Calculations on AgCuZnPbSe₄ (I4̄) with r2SCAN yield a density ρ of 6.195 g/cm³, a mean NN distance of 2.480 angstrom, a cell parameter a of 5.910 angstrom, a lattice parameter c of 11.66 angstrom and an average Pb-site bond length (4 nearest neighbors) of 2.729 angstrom.

Calculations on PbZrO3 (R-3) with r2SCAN yield a density ρ of 6.586 g/cm³, a mean NN distance of 2.132 angstrom and a cell parameter a of 5.549 angstrom. In experiments on PbZrO3 (Pbam), the density is 8.3 g/cm³.

Calculations on Ti₂VCN₂ (Cm) with PBEsol yield a density ρ of 5.486 g/cm³, a mean NN distance of 2.076 angstrom, a cell parameter a of 7.240 angstrom, a cell length b of 2.860 angstrom, a lattice parameter c of 5.637 angstrom and a β angle of the conventional unit cell of 104.5 deg.

With r2SCAN, we obtain for calcium hafnium zirconium antimonide (Ca₂HfZrSb₄) (P2/m) a density ρ of 6.174 g/cm³, a mean NN distance of 2.990 angstrom, a cell parameter a of 7.317 angstrom, a cell length b of 4.215 angstrom, a lattice parameter c of 7.692 angstrom and a β angle of the conventional unit cell of 108.4 deg.

With r2SCAN, we obtain for Mg2LiGaS4 (I-42m) a density ρ of 2.453 g/cm³, a mean NN distance of 2.348 angstrom, a cell parameter a of 5.647 angstrom, a lattice parameter c of 10.76 angstrom and an average Li-site bond length (4 nearest neighbors) of 2.467 angstrom.

With HSE06, we obtain for Hf4Ni4AlGaSb2 (I-4) a density ρ of 10.05 g/cm³, a mean NN distance of 2.554 angstrom, a cell parameter a of 5.973 angstrom, a lattice parameter c of 11.94 angstrom, an average distance from Al to its 4 nearest neighbors of 2.574 angstrom and an average distance from Ga to its 4 nearest neighbors of 2.598 angstrom.

Calculations on beryllium cadmium mercury telluride (BeCd₂Hg₃Te₆) (P3m1) with r2SCAN yield a density ρ of 6.665 g/cm³, a mean NN distance of 2.741 angstrom, a cell parameter a of 4.538 angstrom, a lattice parameter c of 22.37 angstrom and an average Be-site bond length (4 nearest neighbors) of 2.628 angstrom.

With r2SCAN, we obtain for CaLaSe2 (R-3m) a density ρ of 5.135 g/cm³, a mean NN distance of 2.985 angstrom, a cell parameter a of 4.229 angstrom, a lattice parameter c of 21.10 angstrom and an average La-site bond length (6 nearest neighbors) of 3.060 angstrom.